First-principles data

1. α-cristobalite SiO2(101) with 4.9 single silanols per nm², reaction O-BCl2* + H → O-BCl* + HCl (ligand's removal by a hydrogen atom; following O-H* + BCl3 → O-BCl2* + HCl; the grafted B is bonded to one O of the surface), 1.63 nm² cell: transition-state theory on ωB97M-V//r2SCAN+rVV10 with a CCSD(T) cluster correction (remark: not checked against measurements) log10 of the reaction rate per free site in s⁻¹ from the gas at 1 Torr and 100 °C -10.6, log10 of the reaction rate per free site in s⁻¹ from the gas at 1 Torr and 200 °C -7.2, log10 of the reaction rate per free site in s⁻¹ from the gas at 1 Torr and 300 °C -5.0, log10 of the reaction rate per free site in s⁻¹ from the gas at 1 Torr and 400 °C -3.4
2. Si(100)-(2×1), with one Cl on each dimer atom, etch step (*Si)2(*SiCl)GeCl + HCl(g) → (*Si)(*SiCl)GeCl2 + *SiH (HCl breaking the Ge-Si back bond; Ge in place of the reacting Si atom), 1.18 nm² cell: transition-state theory on r2SCAN+rVV10 (remark: this method missed its lab check on barriers; a lower path may exist) log10 of the reaction rate per free site (s⁻¹) from the gas at 1 Torr and 25 °C -22.6, log10 of the reaction rate per free site (s⁻¹) from the gas at 1 Torr and 250 °C -11.7, log10 of the reaction rate per free site (s⁻¹) from the gas at 1 Torr and 600 °C -5.8, log10 of the unimolecular rate constant in s⁻¹ at 25 °C, adsorbed state to transition state -16.4, log10 of the unimolecular rate constant in s⁻¹ at 250 °C, adsorbed state to transition state -4.5